Calculated properties

elementary step CHC(C)CH(O)CC* + * → CHC(C)CHO* + C2* on Ir(100) by rev-vdW-DF2 (remark: this method missed its lab check) → transition-state energy relative to the adsorbed reactant 0.41 eV
HCHO* dissociation to CH$_2$* + O* on CO/Mo(110) with 12.5 CO species/nm², lateral cell area: 1.12 nm² by r2SCAN+rVV10//rev-vdW-DF2 (remark: the same calculation in rev-vdW-DF2 missed its lab check on clean surfaces' barriers) → transition-state energy relative to the adsorbed reactant 0.97 eV, reverse activation barrier from the separately adsorbed products 2.63 eV, ΔE$_a$,app (covered − clean), with gas-phase reference states 1.68 eV
reaction C2H2* → 2 CH* on Al-terminated θ-CuAl2(001) precovered with 5.5 N per nm², lateral cell area: 1.46 nm² by optB88-vdW//rev-vdW-DF2 (remark: the same calculation in rev-vdW-DF2 missed its lab check on clean surfaces' barriers; the surface itself rearranges; the layer rearranges into a higher form than its reference, and a lower one may exist; an adsorbed state may be short-lived; the barrier may be too high, as the path starts above the reactants' lowest state) → transition-state energy relative to the adsorbed reactant 1.07 eV
reaction of 1,3-cyclohexadiene (chd*) to cyclo[CH$_2$CHCHCHCHCH]* + H* on Cl-covered Ru(0001) with 5.9 Cl per nm², 1.02 nm² cell, chd: 1,3-cyclohexadiene by RPBE//rev-vdW-DF2 (remark: the reactant is unbound in this method, so this means little) → transition-state energy relative to the adsorbed reactant 0.28 eV
CH$_3$CH$_2$I* → CH$_2$CH$_2$I* + H* on Rh(111) precovered with 6.0 Cl/nm², lateral cell area: 1.01 nm² by r2SCAN+rVV10//rev-vdW-DF2 (remark: the same calculation in rev-vdW-DF2 missed its lab check on clean surfaces' barriers; the slab's lower magnetic state isn't used) → transition-state energy relative to the adsorbed reactant 1.14 eV, reverse activation barrier from the separately adsorbed products 0.58 eV, ΔE$_a$,app (covered − clean), with gas-phase reference states 1.28 eV
splitting of surface-bound SiClI$_3$ into surface-bound SiClI$_2$ and one iodine adatom on the molybdenum/silicon-terminated (110) face of tetragonal MoSi$_2$ by RPBE//rev-vdW-DF2 (remark: the barrier may be too low, as DFT didn't follow the whole path) → transition-state energy relative to the adsorbed reactant 0.29 eV, apparent activation barrier, referenced to the gas-phase reactant -1.14 eV
surface step [AlH$_2$(Me-amd)]_ads → [AlH$_2$]_ads + [Me-amd]_ads on the Al/Ru-terminated (110) facet of RuAl, Me-amd: N,N'-dimethylacetamidinate by optB88-vdW//rev-vdW-DF2 (remark: the same calculation in rev-vdW-DF2 missed its lab check; only an estimate, as no saddle converged; further bonds break past the saddle) → transition-state energy relative to the adsorbed reactant 1.72 eV, apparent activation barrier, referenced to the gas-phase reactant -2.10 eV
bond-breaking step that turns adsorbed CH$_3$CH$_2$CH$_2$CH into adsorbed CH$_3$CH$_2$CH$_2$C plus hydrogen adatom on Co/Si-terminated CoSi$_2$(110) by RPBE//rev-vdW-DF2 → transition-state energy relative to the adsorbed reactant 1.38 eV
the reaction Al(N(CH3)2)Cl2* → AlCl2* + N(CH3)2* on Al-terminated NiAl(100) by rev-vdW-DF2 (remark: this method missed its lab check) → transition-state energy relative to the adsorbed reactant 0.87 eV, apparent activation barrier, referenced to the gas-phase reactant -2.21 eV